Calculated properties

Ti5Ru4Rh (space group P4/mmm), (110) surface, 8.6 Å film by HSE06 (remark: doubtful: it includes the strain energy of another functional's geometry) => surface energy 2.7 J/m2
LiInSe2 (space group R-3m), (10-10) surface, 11.2 Å film by OFR2 (remark: doubtful: it includes the strain energy of another functional's geometry) => surface energy 0.8 J/m2
Ta2VC2 (space group R-3m), (11-20) surface, 7.7 Å film by PET-OMAD-S (machine-learned potential) => surface energy 3.5 J/m2
FPRuSr (space group P4/nmm), (100) facet, slab thickness = 10.0 Å by rev-vdW-DF2 (remark: doubtful: it includes the strain energy of another functional's geometry) => surface energy 1.4 J/m2
SrSn5 (space group Immm), (010) surface, 6.9 Å film by LDA (remark: doubtful: it includes the strain energy of another functional's geometry) => surface energy 0.8 J/m2
SiZnZr2 (space group Amm2), (010) facet, slab thickness = 9.5 Å by r2SCAN => surface energy 2.2 J/m2
Cl5Cs2NbSe (space group I4mm), (100) facet, slab thickness = 14.6 Å by LDA (remark: doubtful: it includes the strain energy of another functional's geometry) => surface energy 0.1 J/m2
Sc3HfCu2 (space group P4/mmm), (110) surface, 6.8 Å film by HSEsol+SOC (remark: doubtful: it includes the strain energy of another functional's geometry) => surface energy 1.5 J/m2
YZn2Zr (space group Fm-3m), (110) facet, slab thickness = 4.8 Å by PET-MAD-S 1.6 (machine-learned potential) => surface energy 1.1 J/m2
GaIn4Te5 (space group Immm), (010) facet, slab thickness = 12.3 Å by r2SCAN => surface energy 0.2 J/m2
AgAu4Pd4 (space group I4/mmm), (100) facet, slab thickness = 12.7 Å by PET-MAD-S 1.6 (machine-learned potential) => surface energy 1.4 J/m2
MoTaW2 (space group Immm), (010) facet, slab thickness = 8.9 Å by LDA (remark: doubtful: it includes the strain energy of another functional's geometry) => surface energy 3.4 J/m2
Ba2BrInO3 (space group P4/nmm), (100) facet, slab thickness = 8.5 Å by HSE06 => surface energy 0.6 J/m2
MoPt3 (space group Pmmm), (110) facet, slab thickness = 6.8 Å by HSE06 (remark: doubtful: it includes the strain energy of another functional's geometry) => surface energy 2.0 J/m2
PbSe2 (space group I4/mcm), (100) surface, 9.6 Å film by MACE-MPA-0 (machine-learned potential) => surface energy 0.2 J/m2
Ir5Sc4Ti (space group P4/mmm), (101) facet, slab thickness = 12.2 Å by r2SCAN+D3(BJ) => surface energy 2.9 J/m2
Ir2V (space group I41/amd), (001) facet, slab thickness = 11.5 Å by LDA (remark: doubtful: it includes the strain energy of another functional's geometry) => surface energy 3.7 J/m2
rock-salt ZrN (space group Fm-3m), (001) surface, 11.4 Å film by SevenNet-0 (machine-learned potential) => surface energy 1.1 J/m2
CuGdO3 (space group Pnma), (100) facet, slab thickness = 6.2 Å by PBEsol => surface energy 1.0 J/m2
AuCuIn4 (space group P4/mmm), (101) facet, slab thickness = 14.8 Å by PBEsol => surface energy 0.7 J/m2
MoNbW4 (space group C2/m), (100) facet, slab thickness = 3.9 Å by SG4 (remark: doubtful: it includes the strain energy of another functional's geometry) => surface energy 3.8 J/m2
Hf2N4TiZr (space group R-3m), (11-20) facet, slab thickness = 6.3 Å by PBEsol => surface energy 3.0 J/m2
AuNi2Sn4 (space group R-3m), (11-20) facet, slab thickness = 6.3 Å by BEEF-vdW (remark: doubtful: it includes the strain energy of another functional's geometry) => surface energy 0.7 J/m2
MgPtSn (space group P-62m), (10-10) facet, slab thickness = 10.7 Å by r2SCAN => surface energy 1.2 J/m2